Crystal  Symmetry  Case  Functional  Remark  Result
beta-MoSi2  P6_222  Si-site Ti, 1-in-18 replacement  hybrid DFT (HSE06)  doubtful: the cell isn't fully relaxed  substitution energy E_sub 0.5 eV
inverse Heusler Mn2RuSn  F-43m  Sn-site Ge, 1-in-8 replacement  DFT (PBEsol)  doubtful  average DOS within approximately ±0.4 eV of the Fermi level 0.691 states/eV per atom; electron spin polarization in an energy window around E_F 60.97 %; total magnetic moment per cell 16.05 μ_B; highest spin magnetic moment among all atomic sites 3.230 μ_B
Ti4TaN4  I4/m  neutral Ta vacancy, 36-atom cell  HSE12s  -  average DOS within approximately ±0.4 eV of the Fermi level 0.293 states/eV per atom
Ag2GaSnSe4  I-4  Ag-site Li (site 1 of 2), 1-in-10 replacement  DFT (PBEsol)  -  substitution energy E_sub -1.8 eV
Cd3ZnS4  R3m  (11-20)-oriented surface, 10.1-Å-thick slab  hybrid DFT (HSE06)  -  surface energy 0.4 J/m^2
AgCu2PSe4  I-42m  (100)-oriented surface, 14.3-Å-thick slab  DFT-LDA  doubtful: it includes the strain energy of another functional's geometry  surface energy 0.6 J/m^2
MnHfAs2O8  I-4m2  S substituting for O (2-fold site), 1 in 24  hybrid DFT (HSE06)  not the ground state  computed largest energy gap near the Fermi level 3.677 eV; computed HOMO-LUMO gap 3.677 eV; total magnetic moment per cell 15 μ_B; highest spin magnetic moment among all atomic sites 4.510 μ_B
BaMnZnF6  P312  neutral Xe at an interstitial site, cell size N_atoms = 27  WC  -  total magnetic moment per cell 15 μ_B; highest spin magnetic moment among all atomic sites 4.072 μ_B